| Formula | Space group | Case | Theory | Remark | Result |
|---|---|---|---|---|---|
| ordered Mg₀.₅Zn₀.₅O | P4̄m2, no. 115 | +1% [001] uniaxial strain | PBEsol | - | energy relative to the unstrained structure 0.131 meV per atom; uniaxial stress σ (positive in tension) 0.514 GPa |
| Pb2SeTe | P4/nmm | +2.4% biaxial strain in the (001) plane, other dimensions held | r²SCAN | doubtful | energy relative to the unstrained structure 13.64 meV per atom |
| ilmenite-type CdSnO₃ | - | +0.75% [112̄0] uniaxial strain | MACE-MPA-0 (machine-learned potential) | - | energy relative to the unstrained structure 0.372 meV per atom; uniaxial stress σ (positive in tension) 1.184 GPa |
| ordered In₀.₅Ga₀.₅S₀.₂₅Se₀.₇₅ | Pm, no. 6 | biaxially strained by -1% in the (001) plane | r2SCAN+D3(BJ) | - | energy relative to the unstrained structure 1.709 meV per atom; mean biaxial stress (tension positive) -1.061 GPa |